DFT results

r²SCAN+U+rVV10 predicts that cubic Cs2MnBr6 (space group Fm-3m) has a largest atomic moment of 3.57 μB, a magnetisation of 0.00 T and a lead of parallel spins over the best other order of -5 meV per magnetic atom.

r²SCAN+rVV10 predicts that triclinic Mn3NbO6 (space group P1) has a largest atomic moment of 3.98 μB, a magnetisation of 0.43 T and a lead of parallel spins over the best other order of -51 meV per magnetic atom.